Simulation summary

Within GGA-PBEsol, rhombohedral GaAgPdBa in R3m is found to have a Debye temperature ΘD from the average sound velocity of 192.8 K.